{"formula": "Sr2GaGeAs", "sg": "P21/m", "xc": "r2SCAN+rVV10", "bulk over shear modulus": 1.82, "longitudinal sound speed [km/s]": 3.81, "transverse sound speed [km/s]": 2.14, "mean sound speed [km/s]": 2.39, "Debye temperature [K]": 231, "minimum lattice thermal conductivity [W/(m K)]": 0.48}
{"formula": "tungstia (WO3)", "sg": "P21/c", "measured": "WO3 (phase not stated): Debye temperature = 380 K (1 to 55 K, calorimetric, heat capacity)", "xc": "r2SCAN", "bulk over shear modulus": 0.97, "longitudinal sound speed [km/s]": 3.91, "transverse sound speed [km/s]": 2.58, "mean sound speed [km/s]": 2.83, "Debye temperature [K]": 355, "minimum lattice thermal conductivity [W/(m K)]": 0.90}
{"formula": "Zr3N4", "sg": "Fd-3m", "xc": "r2SCAN", "bulk over shear modulus": 2.38, "longitudinal sound speed [km/s]": 7.66, "transverse sound speed [km/s]": 3.97, "mean sound speed [km/s]": 4.45, "Debye temperature [K]": 555, "minimum lattice thermal conductivity [W/(m K)]": 1.5}
{"formula": "Sr2Pd2Au", "sg": "Immm", "xc": "r2SCAN", "remark": "metallic, and in good metals electrons carry most of the heat", "bulk over shear modulus": 2.76, "longitudinal sound speed [km/s]": 3.49, "transverse sound speed [km/s]": 1.73, "mean sound speed [km/s]": 1.94, "Debye temperature [K]": 200, "minimum lattice thermal conductivity [W/(m K)]": 0.46}
{"formula": "Mg6RhAg5", "sg": "Immm", "xc": "r2SCAN", "remark": "metallic, and in good metals electrons carry most of the heat", "bulk over shear modulus": 2.53, "longitudinal sound speed [km/s]": 4.33, "transverse sound speed [km/s]": 2.20, "mean sound speed [km/s]": 2.47, "Debye temperature [K]": 284, "minimum lattice thermal conductivity [W/(m K)]": 0.72}
{"formula": "Mg4PdGa3", "sg": "Pmm2", "xc": "r2SCAN", "remark": "metallic, and in good metals electrons carry most of the heat", "bulk over shear modulus": 2.35, "longitudinal sound speed [km/s]": 4.50, "transverse sound speed [km/s]": 2.35, "mean sound speed [km/s]": 2.63, "Debye temperature [K]": 297, "minimum lattice thermal conductivity [W/(m K)]": 0.74}
{"formula": "Sn3Sb4", "sg": "R-3m", "xc": "r2SCAN+rVV10", "remark": "metallic, and in good metals electrons carry most of the heat", "bulk over shear modulus": 1.66, "longitudinal sound speed [km/s]": 3.44, "transverse sound speed [km/s]": 1.99, "mean sound speed [km/s]": 2.21, "Debye temperature [K]": 213, "minimum lattice thermal conductivity [W/(m K)]": 0.44}
{"formula": "ZrO(SO4)", "sg": "C2/c", "xc": "r2SCAN", "bulk over shear modulus": 1.64, "longitudinal sound speed [km/s]": 5.50, "transverse sound speed [km/s]": 3.19, "mean sound speed [km/s]": 3.54, "Debye temperature [K]": 439, "minimum lattice thermal conductivity [W/(m K)]": 1.1}